Task: estimate the PBEsol (partly with r2SCAN force constants) + T-matrix and Boltzmann transport result for Pb_In in InAs (net charge +1 per defect, number density 1 x 10^20/cm^3, scattering by free charge carriers excluded) (remark: the same calculation in r2SCAN missed its lab check on dopants that give free carriers; the defect's scattering is probably a little low; the host's gap nearly or wholly closes in this functional).
Answer: lattice thermal conductivity κL at 200 K 22.4 W m-1 K-1, lattice thermal conductivity κL at 400 K 11.1 W m-1 K-1 and lattice thermal conductivity κL at 600 K 7.07 W m-1 K-1

Task: estimate the HSE06 on r2SCAN geometries result for an In atom (bonded to 6 O; to 5 O without the defect; 3.44 Å from the defect) at an O vacancy holding two H (charge 0; as two H on metals; the missing O was bonded to 3 In; nearest metals In at 2.2 Å, In at 2.3 Å, In at 2.4 Å, In at 3.2 Å and In at 3.2 Å) in amorphous In2O3 (a-In2O3) (remark: such values missed their lab check, which had only other elements; a learned potential made the glass).
Answer: C_Q(¹¹⁵In) 264 MHz